Computed values

Crystal, Symmetry, Case, Method, Remark, Result
KGdN2H2, R-3m, -, HSE06 hybrid DFT, -, volume 13.3 Å³/atom
K4Ba4Bi4HfSn3O24, "I4mm, no. 107", -, r2SCAN meta-GGA, -, volume 14.4 Å³/atom
V2O5·3H2O, "P1, no. 1", -, r2SCAN meta-GGA, -, shear modulus 16 GPa; Young's modulus 41 GPa
Ca20Si8O33(CO3)3, "P1, no. 1", -, HSE06 hybrid DFT, -, calculated band gap 4.77 eV
YNi48Rh15, P-6m2, -, r2SCAN meta-GGA, -, volume 11.7 Å³/atom
CaY6Mn5O18, "P21, no. 4", -, r2SCAN+U, -, calculated band gap 0.27 eV
Cu2Al2O5, "Pna21, no. 33", (101) surface plane, r2SCAN+U, may be polar, surface energy 1.46 J/m2
KCuSe2, "P4/mbm, no. 127", (201) surface plane, r2SCAN meta-GGA, -, ionization energy 3.69 eV
Ti20Ga7Sn8, "C2/m, no. 12", -, r2SCAN meta-GGA, -, shear modulus 71 GPa; Young's modulus 176 GPa
LaNb2N4, "Cmcm, no. 63", -, r2SCAN meta-GGA, -, formation energy -1.38 eV/atom
In3SbTe2, P-3m1, -, r2SCAN meta-GGA, -, density 6.80 g/cm³; energy above competing phases 98 meV/atom; cohesive energy 2.69 eV/atom; states at Fermi level 0.25 per eV per atom
LiTiTa3N5, "Pmm2, no. 25", -, "r2SCAN, from the Fermi surface", -, mean plasma frequency 2.63 eV
MgSc5Nb6O24, P1, -, HSE06 hybrid DFT, -, calculated band gap 4.84 eV
In2B3N3Se3, P2, -, HSE06 hybrid DFT, -, net magnetic moment 0.00 μB/atom
Sr6Cu7Mn4O10S6, "Cmm2, no. 35", -, r2SCAN meta-GGA, -, largest atomic moment 3.05 μB; magnetisation 0.00 T; size of the spin polarisation at Fermi level 0.00 %; lead of parallel spins over the best other order -15 meV per magnetic atom
galaxite (manganese aluminate), -, (100) surface plane, r2SCAN+U, -, surface energy 1.50 J/m2
pyrochlore Lu2V2O7, "Fd-3m, no. 227", -, r2SCAN+U, -, volume 11.0 Å³/atom
NiGa2, Fm-3m, "(210) surface, no spin", r2SCAN meta-GGA, -, work function 4.25 eV
BeGaPSe, R3m, -, HSE06+D3, -, net magnetic moment 0.00 μB/atom
niobium oxytrifluoride, "Imm2, no. 44", -, r2SCAN meta-GGA, -, net magnetic moment 0.00 μB/atom
Ga3Ge2As3, "I213, no. 199", -, r2SCAN+rVV10, -, volume 22.7 Å³/atom
Zn2Ga2O5, Cmcm, -, r2SCAN meta-GGA, -, net magnetic moment 0.00 μB/atom
LuNi3B2, "Cmmm, no. 65", "(010) surface plane, without spin polarization", r2SCAN meta-GGA, -, surface energy 2.44 J/m2
La32RuBi15Sb16, "Pm-3m, no. 221", -, r2SCAN+rVV10, -, density 7.09 g/cm³; energy above competing phases 32 meV/atom; cohesive energy 4.86 eV/atom; states at Fermi level 0.14 per eV per atom